Computed values

r2SCAN+rVV10 predicts that CoCl2·2H2O (C2/m) has a heat of formation of -1.09 eV/atom. Experiment gives it a formation enthalpy of -220.6 kcal/mol for CoCl2(H2O)2 (298.15 K).
r2SCAN+D4 gives I₄Nb (#36) an atomic volume of 37.6 Å³ per atom.